Compound; Symmetry; Method; Remark; Enthalpy of mixing ΔH_mix with respect to pure Fm-3m lithium and Fm-3m silver [meV atom⁻¹]
LiAg3; Pm-3m; PBEsol; doubtful: the cell and its end members may not have kept one structure; -132.9